First-principles data

Q: What does DFT (r2SCAN) give for the (10-17) surface of CoMnScSbO6 (R3) (remark: may be polar)?
A: The surface energy per unit area is 1.2 J m-2.

Q: What does r2SCAN+rVV10 give for Ba₁₂CsO₁₂ (Fmmm, no. 69)?
A: The average volume per atom is 26 Å³/atom.

Task: estimate the hybrid DFT (HSE06) result for Sc₂PbSr₃As₂O₁₂ (Pn-3m, no. 224).
Answer: theoretical band-gap energy 5.2 eV

Task: estimate the r2SCAN+rVV10 result for GdAg8In7Te12Se4 (P1) (remark: the magnetic order is undecided).
Answer: site magnetic moment (max.) 7.01 μB, magnetisation μ_0M 0.08 T and energy of the lowest non-ferromagnetic order relative to the ferromagnetic state -1 meV per magnetic atom

Task: estimate the DFT (r2SCAN) result for La₄GeS₂ (Cmcm, no. 63).
Answer: shear modulus G 30 GPa and Young's modulus (Y) 77 GPa

Task: estimate the DFT (r2SCAN) result for Al₂Mg₃Ge₃P₈ (P-4, no. 81).
Answer: average volume per atom 22 Å³/atom

Task: estimate the r2SCAN+rVV10 result for the (110) surface of Tl3NbS4 (Fdd2).
Answer: ionisation energy 5.1 eV

Q: What does RPBE give for the NbScN₂ (10-14) surface (R-3m, no. 166)?
A: The H adsorption energy (RPBE) is 0.28 eV.

Task: estimate the DFT (r2SCAN) result for the (110) surface of BaAg2O4 (I41/a) (remark: may be polar).
Answer: surface energy per unit area 1.3 J m-2

Q: What does the study of a defect (r2SCAN, along one configuration coordinate) give for N incorporated on the O sublattice in WBi₂O₆ (Aea2, no. 41)?
A: The Huang-Rhys factor of the defect is 20.3 and the room-temperature linewidth of the acceptor emission band is 0.53 eV.

Task: estimate the HSEsol result for Mg₇PbAg₁₆Ge₈Se₃₂ (P-4, no. 81).
Answer: ΔH_f -0.5 eV/atom

Q: What does r2SCAN+U+rVV10 give for the Cu₁₃O₇ (010) surface (C2/m, no. 12)?
A: The surface energy per unit area is 1.0 J m-2.

Task: estimate the DFT (r2SCAN) result for CoNi2 (P-3m1).
Answer: ΔH_f 0.0 eV/atom

Task: estimate the DFT (r2SCAN) result for the Ta₅N₆ (131) surface (C2/m, no. 12).
Answer: surface energy per unit area 1.4 J m-2

Task: estimate the DFT (r2SCAN) result for the ThCeO₄ (10-13) surface (P-3m1, no. 164).
Answer: surface energy per unit area 1.0 J m-2

Task: estimate the r2SCAN+rVV10 result for LiGdHg30Se8S24 (P1).
Answer: ΔH_f -0.3 eV/atom

Task: estimate the DFT (r2SCAN) result for the Ti₅C₄N (10-110) surface (R-3m, no. 166) (remark: on (1 0 −1 10), next to C and Ti).
Answer: r2SCAN E_act for N₂_ads dissociation 2.17 eV, N₂ dissociation barrier starting from the gas-phase molecule at the r2SCAN level 1.90 eV, r2SCAN energy of N₂ fragments coadsorbed on neighboring sites -0.25 eV and transition-state energy E_TS for dissociative adsorption of N₂ (r²SCAN) 1.900 eV

Q: What does DFT (r2SCAN) give for Nb4O9(O2) (P1)?
A: The shear modulus G is 51 GPa and the Young's modulus (Y) is 125 GPa.

Task: estimate the DFT (r2SCAN) result for the (22-1) surface of Cu11Au7Si2 (C2).
Answer: surface energy per unit area 1.3 J m-2

Q: What does HISS give for BeZnS₂ (P4₁2₁2, no. 92)?
A: The theoretical HISS band gap is 5.09 eV and the theoretical E_g^dir − E_g (HISS) is 0.01 eV.

Task: estimate the r2SCAN+rVV10 result for CdZn3 (P63/mmc).
Answer: ρ_calc 7.80 g/cc, signed distance to the hull of all other phases (positive above) 74 meV/atom, crystal binding energy relative to isolated atoms 1.52 eV/atom and D(E_F) 0.22 per eV per atom

Task: estimate the r2SCAN+rVV10 result for the Ga₆PdBa (102) surface (P4/mmm, no. 123).
Answer: surface energy per unit area 1.1 J m-2

Task: estimate the DFT (r2SCAN) result for K₂Ba₁₀SbB₆O₁₈I (I4/mcm, no. 140).
Answer: magnetic moment 0.0 Bohr magnetons per atom

Q: What does DFT (r2SCAN) give for UPd₂Se₄ (I4₁/a, no. 88)?
A: The shear modulus G is 19 GPa and the Young's modulus (Y) is 52 GPa.

Task: estimate the r2SCAN+rVV10 result for the AgSeO₃ (001) surface (C2/m, no. 12).
Answer: vacuum work function 5.5 eV

Q: What does DFT (r2SCAN) give for TiK₂O₃ (Cmcm, no. 63)?
A: The ρ_calc is 3.04 g/cc, the signed distance to the hull of all other phases (positive above) is -49 meV/atom and the crystal binding energy relative to isolated atoms is 5.14 eV/atom.
In experiments on TiK2O3 (Cmcm), the density is 3.1 g/cm³ (orthorhombic, 298 K).

Q: What does DFT (r2SCAN) give for a neutral O vacancy defect in RuSrO₃ (Pnma, no. 62) (O-rich)?
A: The energy of formation is 4.0 eV.

Q: What does r2SCAN+rVV10 give for Zn11PdTe8Se4 (P1)?
A: The average volume per atom is 26 Å³/atom.

Q: What does r2SCAN+rVV10 give for the AlGa₅Sb₅As (11-20) surface (P3m1, no. 156)?
A: The surface energy per unit area is 0.6 J m-2.

Task: estimate the DFT (r2SCAN) result for Cu₄Ca₃BaN₄ (P-42m, no. 111).
Answer: ρ_calc 4.83 g/cc, signed distance to the hull of all other phases (positive above) 56 meV/atom and crystal binding energy relative to isolated atoms 4.14 eV/atom

Q: What does DFT (r2SCAN) give for Cd₃Na₁₄Sb₄O₂₀ (P-1, no. 2)?
A: The magnetic moment is 0.0 Bohr magnetons per atom.

Q: What does r2SCAN+rVV10 give for KTaSe2 (P63/mmc)?
A: The average volume per atom is 22 Å³/atom.